* isolated Ru adatom on W(110) whose top layer contains Ta at a fraction of 1/4: r2SCAN+rVV10 (remark: the added element's arrangement is assumed) distance to the closest W atom at the transition state for the easiest surface hop 2.31 Å, height above the topmost atom of the clean surface at the saddle point of the lowest-barrier hop 1.79 Å, net Bader charge at the saddle point of the lowest-energy hopping path -0.62 e, adatom spin moment magnitude (Hirshfeld) at the lowest-barrier hopping saddle point 0.00 μB